Computed values

formula	case	method	remark	log10 of net reaction events per site per second at 150 °C, disregarding competing reactions	log10 of net reaction events per site per second at 250 °C, disregarding competing reactions	log10 of net reaction events per site per second at 350 °C, disregarding competing reactions
clean Cu(111) surface	reaction [C5H7O2]* + HfCp2Cl2 → Cl* + [C5H7O2]Hf(C5H5)2Cl* (HfCp2Cl2 = dichlorobis(cyclopentadienyl)hafnium) at a full inhibitor layer of acetylacetone (enol) (bound by Hacac → C5H7O2* + ½ H2; 2.7 per nm²), supercell area 1.48 nm², p_gas = 10 Pa	transition-state theory on rev-vdW-DF2//r2SCAN+rVV10	not checked against measurements; a higher saddle may lie on the way; a product has no bond to the surface, and might desorb; an unconfirmed saddle; the product can fall back, so it assumes a further step that takes 1 s; with estimated vibrations	-4.4	-3.8	-3.7